Within SG4, BaCa2Zn2CdSn (R3m) is found to have a ΔE_f of -0.31 eV/atom.